{"formula": "Lu10CuAu intermetallic", "sg": "I4/mmm, #139", "case": "uniaxially strained by +2.4% along [001]", "xc": "HSE06", "density of electronic states g(E) within roughly 0.4 eV on either side of the Fermi level [states/eV per atom]": 0.981, "energy relative to the unstrained structure [meV atom⁻¹]": 2.935, "uniaxial stress (+ tensile, − compressive) [GPa]": 1.258}
{"formula": "platinum silicide PtSi2", "sg": "Fm-3m, #225", "xc": "optB88-vdW", "density of electronic states g(E) within roughly 0.4 eV on either side of the Fermi level [states/eV per atom]": 0.310}
{"formula": "cesium bismuth fluoride Cs2BiF6", "sg": "P-3m1, #164", "xc": "PBEsol", "remark": "doubtful: the average over energy may be far from the value at the Fermi level itself, and can even change the other way", "density of electronic states g(E) within roughly 0.4 eV on either side of the Fermi level [states/eV per atom]": 0.304}
{"formula": "Pd2B", "sg": "I4/mcm", "xc": "r2SCAN", "density of electronic states g(E) within roughly 0.4 eV on either side of the Fermi level [states/eV per atom]": 0.364, "highest Gamma-point phonon wavenumber of the calculated cell [cm-1]": 272.8}
{"formula": "A15 Ti3Ir", "xc": "optB88-vdW", "density of electronic states g(E) within roughly 0.4 eV on either side of the Fermi level [states/eV per atom]": 1.364}
{"formula": "Al2Pt", "sg": "I4/mcm", "xc": "HSE06", "density of electronic states g(E) within roughly 0.4 eV on either side of the Fermi level [states/eV per atom]": 0.342}
{"formula": "copper tin antimonide Cu2SnSb", "sg": "P-6m2, #187", "xc": "optB86b-vdW", "density of electronic states g(E) within roughly 0.4 eV on either side of the Fermi level [states/eV per atom]": 0.382}
{"formula": "La3Y3InGa2Ge3", "sg": "C2, #5", "xc": "LDA", "density of electronic states g(E) within roughly 0.4 eV on either side of the Fermi level [states/eV per atom]": 0.719}
{"formula": "Ti3SnN2", "sg": "P63/mmc", "xc": "LDA (VWN)", "density of electronic states g(E) within roughly 0.4 eV on either side of the Fermi level [states/eV per atom]": 0.563}
{"formula": "Co6Zn3Si2Ge", "sg": "Cmmm, #65", "xc": "HISS", "density of electronic states g(E) within roughly 0.4 eV on either side of the Fermi level [states/eV per atom]": 0.323, "excess enthalpy over a mechanical mixture of P4/mmm Co2ZnSi and P4/mmm Co2ZnGe [meV atom⁻¹]": 8.611}
{"formula": "barium lutetium oxide Ba3Lu2O7", "sg": "I4/mmm, #139", "case": "(110)-plane biaxial strain: -1%", "xc": "r2SCAN+D3(BJ)-ATM", "density of electronic states g(E) within roughly 0.4 eV on either side of the Fermi level [states/eV per atom]": 0.806, "energy relative to the unstrained structure [meV atom⁻¹]": 1.904, "mean biaxial stress (tension positive) [GPa]": -2.038}
{"formula": "TaSn intermetallic", "sg": "I4/mmm, #139", "xc": "PBEsol", "density of electronic states g(E) within roughly 0.4 eV on either side of the Fermi level [states/eV per atom]": 0.704, "highest Gamma-point phonon wavenumber of the calculated cell [cm-1]": 189.8}
{"formula": "iron hafnium antimonide FeHfSb2", "sg": "P-3m1, #164", "xc": "PBEsol", "density of electronic states g(E) within roughly 0.4 eV on either side of the Fermi level [states/eV per atom]": 0.620, "highest Gamma-point phonon wavenumber of the calculated cell [cm-1]": 258.0}
{"formula": "Ti3TaMoAl intermetallic", "sg": "I4/mmm, #139", "xc": "r2SCAN", "density of electronic states g(E) within roughly 0.4 eV on either side of the Fermi level [states/eV per atom]": 1.188}
{"formula": "InScCu2 intermetallic", "sg": "Immm, #71", "xc": "r2SCAN", "density of electronic states g(E) within roughly 0.4 eV on either side of the Fermi level [states/eV per atom]": 0.351, "highest Gamma-point phonon wavenumber of the calculated cell [cm-1]": 237.3}
{"formula": "zirconium vanadium nitride ZrV2N3", "sg": "R32, #155", "case": "with the lattice vectors of ZrNb2N3", "xc": "SCAN+rVV10", "density of electronic states g(E) within roughly 0.4 eV on either side of the Fermi level [states/eV per atom]": 0.380, "degree of spin polarisation around E_F [%]": -29.19, "max. atomic spin moment m_s [μ_B]": 1.725}